According to r2SCAN, Ca substituting for Sr in Sr2PdCu3Sn4 (C222) (1 in 6) has a density of states within about 0.4 eV of the Fermi level of 0.421 states/eV per atom.

At the BEEF-vdW level, substitutional selenium on the sulfur site (site 2 of 3) in trigonal SnHfS3Te (P3m1, #156) (1/12 substitution) (remark: doubtful) shows a density of states within about 0.4 eV of the Fermi level of 0.330 states/eV per atom.

At the HSE06 level, a neutral tungsten-on-selenium antisite (site 2 of 4) in trigonal W3NbSe4Te4 (P3m1, #156) (36-atom supercell) shows a density of states within about 0.4 eV of the Fermi level of 0.276 states/eV per atom.

At the TM level, trigonal MoWSi4C6 (P3m1, #156) shows a density of states within about 0.4 eV of the Fermi level of 0.313 states/eV per atom.

At the PBEsol level, a neutral aluminum vacancy defect (4-fold site) in trigonal Al6IrSi2 (P31m, #157) (27-atom supercell) shows a density of states within about 0.4 eV of the Fermi level of 0.307 states/eV per atom.

At the HSE06 level, substitutional sulfur on the oxygen site in tetragonal InCu6O8 (I4/mmm, #139) (1/16 substitution) shows a density of states within about 0.4 eV of the Fermi level of 0.321 states/eV per atom.

According to HSE06, Li substituting for Nb in NbRh (P4/mmm) (1 in 16) has a density of states within about 0.4 eV of the Fermi level of 0.660 states/eV per atom.

According to LDA, tetragonal Al3TiSc4 (P4/mmm, #123) has a density of states within about 0.4 eV of the Fermi level of 0.875 states/eV per atom, a spin polarisation near the Fermi level of 6.38 % and a largest spin moment on one atom of 1.558 μB.

According to PBEsol, monoclinic Nb3B4 (C2/m, #12) has a density of states within about 0.4 eV of the Fermi level of 0.297 states/eV per atom.

According to PBEsol, a neutral C interstitial in PdSbSe (P213) (24-atom cell) has a density of states within about 0.4 eV of the Fermi level of 0.430 states/eV per atom.

At the r2SCAN+D3(BJ) level, Te substituting for Se (next to 1 Ca and 5 La) in CaLa4Se5 (I4/m) (1 in 15) shows a density of states within about 0.4 eV of the Fermi level of 0.502 states/eV per atom.

According to HISS+SOC, monoclinic Cr2W8Nb3TiTa2 (Pm, #6) has a density of states within about 0.4 eV of the Fermi level of 0.604 states/eV per atom.

According to r2SCAN, rhombohedral SnGeIn4Se8 (R3m, #160) has a density of states within about 0.4 eV of the Fermi level of 0.234 states/eV per atom.

At the HSE06 level, orthorhombic ZnCu2Au (Pmmm, #47) shows a density of states within about 0.4 eV of the Fermi level of 0.233 states/eV per atom.

According to HSE06, Cd substituting for In in rock-salt InAs (Fm-3m) (1 in 16) (remark: doubtful: this method may have relaxed the cell to another structure than the given one) has a density of states within about 0.4 eV of the Fermi level of 0.463 states/eV per atom.

According to HSE06, tetragonal Rh5FeTi2B2 (P4/mbm, #127) has a density of states within about 0.4 eV of the Fermi level of 0.271 states/eV per atom, a spin polarisation near the Fermi level of -31.57 % and a largest spin moment on one atom of 3.481 μB.